[r2SCAN meta-GGA] Sr2HfRuO6 (I4/m, tetragonal), F atom occupying an O lattice site (F(O)) (6-fold site), 16.7% F: net spin moment of the cell = 1.004 μB, largest spin moment on one atom = 0.782 μB
[PBE+D3(BJ)] InAlGa2O6 (Cm, monoclinic): electron effective mass = 0.24 m_e
[HSE06@PBE] CdI2-type HfS2, nanosheet, 2 layers: theoretical band gap = 2.2 eV [experimental value: bulk HfS2 (P-3m1): band gap = 1.9 eV]
[optB88-vdW] GaAlNAs (P3m1, trigonal), neutral Al interstitial (Al(i)), 36-atom cell, from the pure elements (remark: doubtful: it includes the strain energy of another functional's geometry): formation energy = -2.1 eV
[rev-vdW-DF2] MoO3-II (P21/m), sheet, 3 layers: cleavage energy = 0.3 J/m2
[r2SCAN meta-GGA] PtTl2 (I4/mcm, tetragonal), neutral interstitial H (H(i)), 24-atom cell: density of states within about 0.4 eV of the Fermi level = 0.398 states/eV per atom
[MACE-MPA-0 (machine-learned potential)] TiS2, Sb substituting for Ti in a sheet, 1 in 12: substitution energy = 3.7 eV
[r2SCAN+rVV10] InGaAl2N4 (P-42m, tetragonal), neutral In-on-Al antisite (In(Al)), 32-atom cell, from the pure elements: formation energy = 3.2 eV
[DFT (PBEsol)] Ru2Al3, (001) slab, about 7 Å thick, with Co for the outermost Al: work function = 4.5 eV
[r2SCAN meta-GGA] KNaIn2Te4 (I422, tetragonal): electron effective mass = 0.28 m_e
[DFT (PBEsol)] InGa4Sb5 (Cm, monoclinic): volume = 30 Å³/atom
[DFT (PBEsol)] VNbO4(1 0 0) surface (I-4m2, tetragonal), 5.8 Å film: mean distance to the nearest neighbour = 1.882 Å, distance between the film's outermost nuclei = 4.869 Å, shortest distance between two atoms = 1.751 Å